crystal; case; functional; remark; result
N on O's site in amorphous InGaZnO4 (cooled at 270 K/ps); at an O site originally bonded to Ga at 1.82 Å, In at 2.14 Å, In at 2.32 Å, Fermi level at the conduction band minimum, against ½N2 and ½O2; DD-PBE0; "a learned potential made the glass; not checked against measurements, and a related check on crystals missed; one site in one model"; "energy of formation for charge state +1 5.23 eV; energy of formation for charge state -1 3.20 eV"
SiN on Ni-terminated δ-Ni2Si(100), indexed with b < a < c; -; optB88-vdW//rev-vdW-DF2; the same calculation in rev-vdW-DF2 missed its lab check; formation energy (gas-phase references: NH3, SiH4, H2) -0.06 eV
Ti(CH3CH(CH3)O) adsorbed on Si/Ti-terminated C54-TiSi2(131) (axes a < b < c); -; rev-vdW-DF2; this method missed its lab check; formation energy taking Ti(s), CH4(g), H2O(g) and H2(g) as the reference states -0.17 eV
adsorbate cyclo[C(CHCH)CHCHCHCH] on a CoAl(110) slab with Al and Co both in the terminating layer; -; r²SCAN+rVV10//rev-vdW-DF2; "the same calculation in rev-vdW-DF2 missed its lab check; the slab's lower magnetic state isn't used"; formation energy referenced to gas-phase CH4 and H2 7.31 eV
SiH3SiH2 on Si-precovered Mo(110) (10.7 Si/nm²); 1.12 nm² cell; RPBE//rev-vdW-DF2; the same calculation in rev-vdW-DF2 missed its lab check on clean surfaces; "formation energy referenced to gas-phase SiH4 and H2 -0.25 eV; adsorption energy relative to that on the clean surface (positive = destabilized) 1.35 eV"
cyclo[CCH2CH2CHCCHCH2CH] adsorbed on Ir(111); -; RPBE//rev-vdW-DF2; the same calculation in rev-vdW-DF2 missed its lab check; formation energy referenced to gas-phase CH4 and H2 9.54 eV
HCO adsorbed on NiAl(110) exposing both Al and Ni atoms; -; RPBE//rev-vdW-DF2; the same calculation in rev-vdW-DF2 missed its lab check; formation energy (gas-phase references: CH4, H2O, H2) 2.26 eV
atomic hydrogen adsorbed on ruthenium (0001) with iodine preadsorbed at 5.9 atoms/nm²; 1.02 nm² cell; rev-vdW-DF2; this method missed its lab check on clean surfaces; "reaction energy of formation from gaseous H2 -0.36 eV; adsorption energy relative to that on the clean surface (positive = destabilized) 0.25 eV"
interstitial Cl in non-crystalline In-Ga oxide of metal ratio In:Ga = 1:2; at a site where it rests at charge -1 as a chloride ion, with Cl bonded to Ga at 2.27 Å, Ga at 2.61 Å, Fermi level at the conduction band minimum, against ½Cl2; DD-PBE0; "a learned potential made the glass; not checked against measurements; one site in one model"; energy of formation for charge state -1 -0.98 eV
CoCp(CO) adsorbed on Co(0001); -; RPBE//rev-vdW-DF2; the same calculation in rev-vdW-DF2 missed its lab check; formation energy taking Co(s), CH4(g), H2O(g) and H2(g) as the reference states 7.94 eV
AlHBr on W(110); -; RPBE//rev-vdW-DF2; "the same calculation in rev-vdW-DF2 missed its lab check; some starts fell apart, so it may be short-lived"; formation energy referenced to solid aluminum and HBr gas -2.68 eV
oxygen interstitial (O_i) in a-In-Ga-Zn-O with In:Ga:Zn = 3:1:1; at a site where it rests at charge 0 as a peroxide ion, with O bonded to In at 2.19 Å, In at 2.25 Å, and O bonded to Zn at 2.05 Å, In at 2.23 Å, Fermi level at the conduction band minimum, against ½O2; HSE06 (relaxed in HSE06); "a learned potential made the glass; not checked against measurements, and a related check on crystals missed; one site in one model"; "energy of formation for charge state 0 0.88 eV; energy of formation for charge state -1 0.64 eV"
Me-amd adsorbed on Sc/Si-terminated ScSi(010) (axes c < a < b); Me-amd: N,N'-dimethylacetamidinate; r²SCAN+rVV10//rev-vdW-DF2; "the same calculation in rev-vdW-DF2 missed its lab check; the program warned about an electronic state"; formation energy (gas-phase references: CH4, NH3, H2) 2.48 eV
Mo(CH3NCH2)(N(CH3)2) adsorbed on Si-terminated hexagonal MoSi2(10-11); -; r²SCAN+rVV10//rev-vdW-DF2; the same calculation in rev-vdW-DF2 missed its lab check; formation energy taking Mo(s), CH4(g), NH3(g) and H2(g) as the reference states 3.26 eV
Ti(NH3)Cp2 adsorbed on N/Ti-terminated TiN(100); -; optB88-vdW//rev-vdW-DF2; the same calculation in rev-vdW-DF2 missed its lab check; formation energy taking Ti(s), CH4(g), NH3(g) and H2(g) as the reference states 8.63 eV
CH3CH(CH3)N adsorbed on Cu(111); -; r²SCAN+rVV10//rev-vdW-DF2; the same calculation in rev-vdW-DF2 missed its lab check; formation energy (gas-phase references: CH4, NH3, H2) 2.46 eV
an O vacancy holding one H in amorphous In-Ga-Zn oxide (In:Ga:Zn = 1:3:2); mean over 3 sites with 2 In + 1 Ga + 1 Zn around the site, Fermi level at the conduction band minimum, against ½O2 and ½H2; HSE06; "a learned potential made the glass; not checked against measurements"; energy of formation for charge state +1 3.54 eV
N on O's site in amorphous In2O3; at an O site originally bonded to In at 2.12 Å, In at 2.13 Å, In at 2.26 Å, In at 2.36 Å, Fermi level at the conduction band minimum, against ½N2 and ½O2; r2SCAN; "a learned potential made the glass; not checked against measurements, and a related check on crystals missed; one site in one model"; "energy of formation for charge state +1 5.09 eV; energy of formation for charge state -1 4.47 eV"
MoO2(NH)Cl2 adsorbed on Mo/N-terminated β-Mo2N(001); -; r²SCAN+rVV10//rev-vdW-DF2; the same calculation in rev-vdW-DF2 missed its lab check; ΔE_form, energy zero set by solid Mo and HCl, NH3, H2O and H2 gases -5.67 eV
N_O defect in a-In-Ga-Zn-O with a cation ratio of In:Ga:Zn = 1:4:1; mean over sites, Fermi level at the conduction band minimum, against ½N2 and ½O2; HSE06; "a learned potential made the glass; not checked against measurements, and a related check on crystals missed"; "energy of formation for charge state +1 5.72 eV; energy of formation for charge state -1 3.57 eV"
PH on Si-terminated Mo3Si(110); -; rev-vdW-DF2; this method missed its lab check; formation energy referenced to gas-phase PH3 and H2 -1.35 eV
hydrogen interstitial (H_i) in a-In-Ga-Zn-O with In:Ga:Zn = 4:2:3; mean over sites, Fermi level at the conduction band minimum, against ½H2; HSE06 (relaxed in HSE06); "a learned potential made the glass; not checked against measurements"; "energy of formation for charge state +1 -0.78 eV; ΔE_f for q = -1, considering only hydridic H for q = -1 1.18 eV"
interstitial O in amorphous Ga2O3; at a site where it rests at charge 0 as a peroxide ion, with O bonded to Ga at 1.93 Å, Ga at 2.05 Å, and O bonded to Ga at 1.85 Å, Ga at 2.02 Å, Fermi level at the conduction band minimum, against ½O2; DD-PBE0; "a learned potential made the glass; not checked against measurements, and a related check on crystals missed; one site in one model"; "energy of formation for charge state 0 1.23 eV; energy of formation for charge state -2 -3.49 eV"
interstitial O in amorphous In-Ga-Zn oxide (In:Ga:Zn = 2:1:1); at a site where it rests at charge 0 as a peroxide ion, with O bonded to In at 2.25 Å, In at 2.30 Å, In at 2.63 Å, and O bonded to In at 2.18 Å, In at 2.29 Å, In at 2.30 Å, Fermi level at the conduction band minimum, against ½O2; r2SCAN; "a learned potential made the glass; not checked against measurements, and a related check on crystals missed; a single hole may be bound too weakly; one site in one model; includes a lasting rearrangement of the glass"; energy of formation for charge state -1 0.11 eV